Simulation summary

orthorhombic ZnBe3Te4 (Pmn21, orthorhombic), (010) slab by r2SCAN meta-GGA => surface energy 0.37 J/m²
rhombohedral NaRuO3 (R-3, rhombohedral) by r2SCAN meta-GGA => largest atomic moment 1.40 μB, magnetisation 0.00 T, lead of parallel spins over the best other order -207 meV per magnetic atom
Ca4NiAu7 (Pm) by r2SCAN meta-GGA => energy of formation -0.67 eV per atom
rhombohedral La7Al8ThO24 (R32, rhombohedral) by r2SCAN meta-GGA => net moment 0.00 μB per atom
Ca5AlSiSb (Ima2), (100) surface by r2SCAN meta-GGA => surface energy 0.63 J/m²
rhombohedral Na3Nb3MoO12 (R-3, rhombohedral) by r2SCAN meta-GGA => net moment 0.00 μB per atom
tetragonal Ta2Sb (P4/nmm, tetragonal), (001) slab by r2SCAN meta-GGA => surface energy 0.11 J/m²
Ni2SiP3 (R-3) by DFT-LDA => shear modulus 43 GPa, Young's modulus 118 GPa
monoclinic ordered Sn0.5Ge0.5O2 (P21/c, monoclinic), (011) slab by r2SCAN meta-GGA => ionization potential 7.93 eV
orthorhombic Ru3GaAs2 (P212121, orthorhombic) by r2SCAN+rVV10 => density 9.91 g/cm³, energy above competing phases 106 meV/atom, cohesive energy 5.11 eV/atom, states at Fermi level 0.28 per eV per atom
triclinic Zn3In3GaAl3SnSbN12 (P1, triclinic) by r2SCAN+rVV10 => net moment 0.00 μB per atom
Mg2CdBe2Te5 (Cc) by r2SCAN+rVV10 => volume 28.7 Å³ per atom
wurtzite-derived Mg2SbN3, (100) slab by r2SCAN+rVV10 => surface energy 1.56 J/m²
trigonal FeCo3Al2 (P-3m1, trigonal) by r2SCAN meta-GGA => density 7.02 g/cm³, energy above competing phases 26 meV/atom, cohesive energy 4.75 eV/atom, states at Fermi level 0.34 per eV per atom
Lu2GaAlO6 (P21/c) by HSE06 hybrid DFT => energy of formation -3.11 eV per atom
Sn3Sb2O8F2 (P21/c) by HSE06+D3 => volume 13.1 Å³ per atom